Calculated properties

crystal; space group; system; method; remark; highest zone-center phonon [cm⁻¹]
Cr₃Ge; Pm-3n, cubic; -4.5% biaxial strain in the (111) plane, other dimensions held; DFT (PBEsol); without LO-TO splitting; 395